Calculated properties

Co3Cu2Ta (space group Cm, No. 8) by DFT (LDA) (remark: doubtful: it includes the strain energy of another functional's geometry) → formation energy 0.06 eV atom⁻¹
Nb5Ru7TaTi (space group Amm2, No. 38) by DFT-r2SCAN → formation energy -0.36 eV atom⁻¹
Co3F12K4Mg (space group C2, No. 5) by PBE+U → formation energy -2.90 eV atom⁻¹
Al2Ga3P5 (space group I-4m2, No. 119) by DFT-PBE → formation energy -0.51 eV atom⁻¹